According to AK13, K5AgO2Po (space group No. 123) has a me* of 1.11 mₑ.

At the PBEsol level, Li7TaO6 (space group No. 146) (under biaxial strain of +1% in the (10-10) plane) (remark: doubtful) shows a me* of 2.40 mₑ.

According to HSE06+D3(BJ), C2H8IN (space group C2/m) (at 1.5 GPa) has a me* of 0.76 mₑ.

At the PBEsol level, Pb5S2Se2Te (space group C2/m) (remark: doubtful: the gap is so narrow that the bands may be inverted) shows a me* of 0.12 mₑ.

At the r2SCAN+rVV10 level, cubic PbZrO3 (space group Pm-3m) shows a me* of 0.28 mₑ.

At the HSE06 level, YScO4 (space group Cm) (+0.5% biaxial strain in the (001) plane) shows a me* of 1.37 mₑ.

At the HSE06 level, K4CdAs2 (space group R-3m) shows a me* of 0.25 mₑ.

At the r2SCAN+D3(BJ) level, C12H9NOS2 (space group P21/c) (remark: doubtful) shows a me* of 4.28 mₑ.

At the r2SCAN level, CdI2-type silicon(IV) sulfide (space group No. 164) (+4.5% shear, axes [0001] and [11-20]) (remark: doubtful) shows a me* of 0.39 mₑ.

At the r2SCAN level, Sn2ZnO2Cl2 (space group No. 12) shows a me* of 0.47 mₑ.

At the r2SCAN+rVV10 level, orthorhombic cesium lead tribromide (under biaxial strain of -1% in the (010) plane) shows a me* of 0.70 mₑ.

According to PBEsol, LaYO2Te (space group No. 107) ((001) in-plane biaxial strain of -2.4%, no out-of-plane cell relaxation) has a me* of 7.15 mₑ.